Simulation summary

r2SCAN with HSE06 band edges predicts that Mo_i in ZnSe (each chemical potential set to the energy per atom of the pure element) (remark: a lower state may be missing; not checked against measurements) has an E_form (EF at midgap) of 3.89 eV and a defect charge state q (EF at midgap) of 2 e. r2SCAN+rVV10 with HSE06 band edges predicts that Sn_As in monoclinic As2Se3 [No. 14] (Wyckoff site 4e with 3 Se neighbors at an average distance of 2.42 Å, chemical potentials set to those of the pure elements) (remark: not checked against measurements) has an E_form (EF at midgap) of -0.10 eV and a defect charge state q (EF at midgap) of -1 e. rev-vdW-DF2 with HSE06 band edges gives Ta_i in ZnTe (each chemical potential set to the energy per atom of the pure element) (remark: a lower state may be missing; not checked against measurements) an E_form (EF at midgap) of 4.33 eV and a defect charge state q (EF at midgap) of 1 e. rev-vdW-DF2 with HSE06 band edges gives P_i in 4H-SiC [No. 186] (each chemical potential set to the energy per atom of the pure element) (remark: a lower state may be missing; not checked against measurements) an E_form (EF at midgap) of 8.50 eV and a defect charge state q (EF at midgap) of 1 e.